DFT results

Calculations on the (11-20) surface of Ge3C (P3m1) (5.3 Å film) with DFT-PBE yield a calculated band gap Eg of 0.00 eV.
With PET-OMat-S+D3(BJ) (machine-learned potential), we obtain for the (110) surface plane of RbNaHI (P4mm) (12.3 Å film) a surface energy per unit area of 0.15 J/m2.
With DFT-PBE, we obtain for Pb substituting for Ga in GaAlSb2 (P-4m2) (1 in 8) an a-axis length of 4.440 angstrom, a cell parameter along the c axis of 6.272 angstrom, a ⟨dNN⟩ (dopant site, 4-fold coordination) of 2.967 angstrom and a relative change in volume per atom of 2.598 %.
Calculations on the (11-20) surface plane of In4GaAs5 (R3m) (8.5 Å film) with DFT-r2SCAN (remark: doubtful: it includes the strain energy of another functional's geometry) yield a surface energy per unit area of 0.55 J/m2.
Calculations on YGaSc4N6 (P2/m) with DFT-PBE yield an a-axis length of 5.584 angstrom, a unit-cell parameter b of 3.220 angstrom and a cell parameter along the c axis of 7.924 angstrom.
Calculations on Ta2S5 (C2/m) with SCAN yield an average DOS within approximately ±0.4 eV of the Fermi level of 0.187 states/eV per atom.
Calculations on the (10-10) surface plane of PbSnS2 (R-3m) (7.1 Å film) with LAK yield a valence band maximum below the vacuum level of 5.05 eV.
Calculations on the (010) surface plane of MgSn2O3 (P21/m) (8.0 Å film) with DFT-PBE yield a calculated minimum direct band gap of 1.552 eV.
With MACE-MPA-0 (machine-learned potential), we obtain for Ge3Si5C5Sn3 (Pm) a formation energy from the elements of 0.35 eV per atom.
Calculations on the (10-10) surface plane of MgAg (R-3m) (6.1 Å film) with DFT-PBE (remark: doubtful: it includes the strain energy of another functional's geometry) yield a surface energy per unit area of 0.78 J/m2.
Calculations on a slab cut parallel to the (10-10) plane of boron phosphide (about 8 Å thick, with Al for the outermost B) with RPBE yield a work function Φ of 4.07 eV.
With DFT (LDA), we obtain for the (11-20) surface of Sn2CGe (R3m) (7.8 Å film) an E_vac − E_CBM of 4.20 eV.
With DFT-PBEsol, we obtain for the (001) surface of LiScTe4 (P21/c) (3.5 Å film) an E_vac − E_CBM of 4.62 eV.
With MACE-MPA-0+D3(BJ) (machine-learned potential), we obtain for a two-dimensional structure of Sb4S3Se3 (Pmc21) (1 layer) a cleavage energy of 0.59 J/m2.
With DFT-PBEsol, we obtain for Rh (Fm-3m) an a-axis length of 3.783 angstrom, a ρ of 12.62 g cm⁻³, an avg. NN distance rNN of 2.675 angstrom and a shortest interatomic distance of 2.675 angstrom. In experiments on it, a = 3.8 Å (cubic close packed, electrolytically deposited) and the density is 12.42 g/cm³ (293 K, X-ray).
Calculations on the (100) surface plane of CoNiSi (Pnma) (9.8 Å film) with DFT (LDA) (remark: doubtful: it includes the strain energy of another functional's geometry) yield a surface energy per unit area of 2.72 J/m2.
Calculations on a slab cut parallel to the (11-20) plane of AlBAs2 (about 9 Å thick ({110} on the underlying cubic axes)) with LAK yield an E_vac − E_CBM of 4.35 eV.
Calculations on the point defect Se_Br in YBi2O4Br (P4/mmm) (1 in 4) with DFT-PBE (remark: doubtful: it includes the strain energy of another functional's geometry) yield a substitutional energy of 2.30 eV.
Calculations on TiCo3Al2 (Pmma) with DFT-PBE yield an average DOS within approximately ±0.4 eV of the Fermi level of 0.501 states/eV per atom, an electron spin polarization in an energy window around EF of 32.08 % and a largest local spin magnetic moment μ_spin of 0.483 μ_B.
With r2SCAN+SOC, we obtain for the (11-20) surface plane of ScTaC2 (R-3m) (4.8 Å film) (remark: doubtful: it includes the strain energy of another functional's geometry) a surface energy per unit area of 3.59 J/m2.
Calculations on the (001) surface of NiSi (Pmmn) (18.7 Å film) with DFT-PBEsol yield a work function Φ of 4.62 eV. When NiSi (Pnma) is measured, the work function is 4.7 eV.
With PBE+D3(BJ), we obtain for a two-dimensional structure of W2ReS6 (Cm) (2 layers) a work function Φ of 4.02 eV.
With PBE0@PBE, we obtain for a sheet of BiSbTe3 (P2/m) (1 layer) an E_vac − E_CBM of 3.79 eV.
Calculations on the (11-20) surface plane of NbBSi2 (R3m) (7.8 Å film) with PET-OMat-S (machine-learned potential) yield a surface energy per unit area of 1.28 J/m2.